compound, space group, case, method, remark, result
WSiGe, Amm2, -, r²SCAN, -, density of states within about 0.4 eV of the Fermi level 0.337 states/eV per atom
KNi2Sb2P2, Immm, "Al substituting for Ni, 25% Al", LDA, -, density of states within about 0.4 eV of the Fermi level 0.376 states/eV per atom
Al3LaSi, "I4mm, no. 107", "In substitutional on Al (In_Al) (5-fold site), 1 out of 15", PBEsol, -, density of states within about 0.4 eV of the Fermi level 0.464 states/eV per atom
CdY5, "P4/mmm, no. 123", -, LDA, -, density of states within about 0.4 eV of the Fermi level 1.302 states/eV per atom
AuCu5Zn2, Pbam, -, r²SCAN+SOC, -, density of states within about 0.4 eV of the Fermi level 0.278 states/eV per atom
CFe2PSc, "Cmcm, no. 63", "neutral Fe vacancy (V_Fe), cell size N_atoms = 30", MS-PBEl, -, density of states within about 0.4 eV of the Fermi level 0.522 states/eV per atom
Heusler Co2FeGe, "Fm-3m, no. 225", "Si substitutional on Co (Si_Co), 1 out of 16", PBEsol, -, density of states within about 0.4 eV of the Fermi level 1.003 states/eV per atom; spin polarisation near the Fermi level -60.01 %; net spin moment of the cell 39.67 μB; largest spin moment on one atom 2.791 μB
CoFe2Sn3, "Cmmm, no. 65", "Pt substitutional on Co (Pt_Co), 1 out of 6", PBEsol, -, density of states within about 0.4 eV of the Fermi level 0.854 states/eV per atom; spin polarisation near the Fermi level -40.50 %; net spin moment of the cell 14.59 μB; largest spin moment on one atom 1.555 μB
Ge2SbZr5, "Fmmm, no. 69", "neutral Sb on the Ge site (Sb_Ge), cell size N_atoms = 32", LDA, -, density of states within about 0.4 eV of the Fermi level 0.850 states/eV per atom
NiAg2CuO4, P2/m, "neutral Cu interstitial, 32-atom cell", WC, -, density of states within about 0.4 eV of the Fermi level 0.579 states/eV per atom; spin polarisation near the Fermi level 8.99 %; net spin moment of the cell 1.627 μB; largest spin moment on one atom 0.254 μB
AlCoHf3InZr3, "P-6, no. 174", -, LDA, -, density of states within about 0.4 eV of the Fermi level 1.041 states/eV per atom
Au6ZnGa, C2/m, "neutral Au vacancy (next to 8 Au, 2 Ga and 2 Zn), 32-atom cell", PBEsol, doubtful, density of states within about 0.4 eV of the Fermi level 0.279 states/eV per atom
Sr2AuSb, P4/mmm, "neutral Au interstitial, 32-atom cell", AM05, -, density of states within about 0.4 eV of the Fermi level 0.321 states/eV per atom
ordered WGe0.5Si1.5, "P21/m, no. 11", -, PBEsol, -, density of states within about 0.4 eV of the Fermi level 0.159 states/eV per atom
Ru9Sb8Zn7, "Fm-3m, no. 225", -, HSE06, -, density of states within about 0.4 eV of the Fermi level 0.401 states/eV per atom
BaCuZnAl, R3m, "Ge substituting for Al, 1 in 8", N12, -, density of states within about 0.4 eV of the Fermi level 0.530 states/eV per atom
Ir6MoV, "P-6m2, no. 187", -, r²SCAN+D3(BJ), -, density of states within about 0.4 eV of the Fermi level 0.505 states/eV per atom
Sr3Mg2, P4/mbm, "Ca substituting for Sr (4-fold site), 1 in 18", r²SCAN, -, density of states within about 0.4 eV of the Fermi level 0.966 states/eV per atom
ordered Hf0.5Zr0.5SeTe, "Pm, no. 6", "neutral Te vacancy (V_Te) (site 1 of 4), cell size N_atoms = 24", HSE06+D3(BJ), -, density of states within about 0.4 eV of the Fermi level 0.163 states/eV per atom
Zr5BN4, I4/m, -, HSE06, -, density of states within about 0.4 eV of the Fermi level 0.230 states/eV per atom
Ga8As5N3, I4/mmm, -, BLYP, -, density of states within about 0.4 eV of the Fermi level 0.418 states/eV per atom
AsLa8S3Te4, "R-3m, no. 166", -, LDA, -, density of states within about 0.4 eV of the Fermi level 0.408 states/eV per atom
Fe3Sn4, "C2/m, no. 12", -, LDA, -, density of states within about 0.4 eV of the Fermi level 0.771 states/eV per atom; largest spin moment on one atom 1.887 μB
TeZr2, "C2/m, no. 12", "neutral Te vacancy (V_Te) (site 2 of 2), cell size N_atoms = 36", LDA, -, density of states within about 0.4 eV of the Fermi level 0.864 states/eV per atom